DFT results

[r²SCAN] 4H-CSi, (N_i–P_Si) defect complex, in its lowest form at each charge (remark: not checked against measurements): relaxation volume (charge +1, Fermi level at the valence band top) = 8.9 Å³, relaxation volume (charge +1, Fermi level at the conduction band bottom) = 9.3 Å³, slope of the formation energy with tensile biaxial strain in the (001) plane (charge +1, Fermi level at the valence band top) = -302 meV/%, slope of the formation energy with tensile strain under uniaxial stress along [100] (charge +1, Fermi level at the valence band top, minimum over orientations) = -191 meV/%, slope of the formation energy with tensile strain under uniaxial stress along [100] (charge +1, Fermi level at the valence band top, maximum over orientations) = -5 meV/%
[HSE06] an O vacancy with added S near the interface of amorphous Al2O3 on amorphous InGaZnO4, 2.4 Å into the amorphous InGaZnO4 from interface 1 (remark: one site in one model; one charge is only metastable; the glass itself may hold the carrier; the passivant doesn't stay bonded at the defect; includes a wider rearrangement of the stack; an unsure charge correction; this method missed its lab check): transition level above valence band of amorphous InGaZnO4 (+6/+5) = 2.63 eV
[optB88-vdW//rev-vdW-DF2] cleavage of hydrogen from surface-bound CH3OH, with CH3O and H both staying adsorbed, on Ni2Al3(10-11) terminated by aluminum (remark: not checked against measurements): reaction energy (each species adsorbed separately) = -1.60 eV
[PBEsol on HSE06 geometries] zinc-blende AsGa (No. 216), (Te_As–O_As) defect complex, charge +1, spin 1/2, about C1 symmetry, nucleus: Ga with 4 As at 2.45 Å, 4.05 Å from the atom with the most spin, the lower in isotropic coupling's size of 2 such (remark: this charge is never the stable one; the isotropic part lacks core polarization): isotropic ⁶⁹Ga hyperfine coupling a = 112 MHz, axial ⁶⁹Ga hyperfine coupling b (A∥ = a + 2b) = 4.37 MHz
[r²SCAN] Si2N2O (Cmc21), Cr on Si's site, net spin 3 μB at charge -3 and 4 μB at charge -4 (remark: one charge is never the lowest (negative U); the same atoms are lower as another defect; the spin is unsure; an unsure charge correction; one charge would lose its carrier to a band; such barriers missed their lab check, and real ones can be far lower): classical capture barrier from the configuration-coordinate curves (electron capture at charge -3) = 0.20 eV, Marcus capture barrier (electron capture at charge -3) = 0.20 eV
[HSE06 ΔSCF on r2SCAN+rVV10 geometries] α-cristobalite SiO2(101) surface with 4.9 single silanol groups per nm², C atom (in C12H14Hf; bonded to H, 2 C and Hf; one of 8 alike) of the adsorbed product of the step O-Hf(MeCp)2(OMe)* + H → O-Hf(MeCp)2* + MeOH (earlier: Hf(MeCp)2Me(OMe) binds at O-H and loses Me as CH4), coverage 0.61 per nm² (remark: not checked against measurements; the product may have lower forms): core-level C 1s binding-energy shift (relative to C bonded to H, 2 C and Hf in gaseous Hf(MeCp)2Me(OMe), a mean over 4 such atoms) = -0.14 eV
[HSE06-D3(BJ)//r2SCAN+rVV10] (110) surface of CoF2, reaction Co(CH3)* + F* + CH4(g) → Co(CH3)2* + HF(g) at a top Co atom (originally bonded to 5 F), 1.25 nm² cell (remark: not checked against measurements): reaction energy of the ligand's uptake = 2.64 eV
[r2SCAN+rVV10] cubic zinc blende AlN with P replacing 8.33% of the anions, stress-free, Al48P4N44 cell: mean Bader charge of Al = 2.48 e, mean Bader charge of N = -2.49 e, mean Bader charge of P = -2.33 e